{"formula": "fcc Cu Σ9 (114)[1-10] symmetrical tilt grain boundary with N impurity", "case": "most favorable segregation site, 1 solute per 1.08 nm²", "xc": "r2SCAN", "d_min(N-Cu) at the N solute [Å]": 1.93, "atoms-in-molecules (AIM) charge of the N solute atom [e]": -1.23, "V_Voronoi of the N solute [Å³]": 7.5}